At the r2SCAN+rVV10 level, C₉H₁₄AgN₃O₅ (P1̄) shows a second-order elastic constant C11 of 53.2 GPa, a second-order elastic constant C12 of 12.2 GPa, a second-order elastic constant C13 of 11.9 GPa, a second-order elastic constant C22 of 22.0 GPa, a second-order elastic constant C23 of 15.7 GPa and a second-order elastic constant C33 of 28.5 GPa.